Computed values

* Sc5In2N7 (I4/mmm), at 3 GPa: PBEsol ΔV/V_0 -1.428 %
* dhcp aluminium, 1.5 GPa: r2SCAN ΔV/V_0 -1.564 %